Calculated properties

formula	space group	system	method	remark	calculated energy gap [eV]
BiSbSeTe₂	-	atomically thin sheet, in-plane strain: +4%, biaxial	DFT-HSE06	-	0.8
monoclinic In₅N₂P₃	Cm	-	DFT-PBEsol	doubtful: it relaxed to a cell whose proportions differ from the given one's by over 8%	0.0
tetragonal Y₂Sc₂InN₅	I4/mmm	-	WC	-	0.3
hexagonal MoSeTe	P6₃mc	-	GW (G0W0@PBE)	-	0.9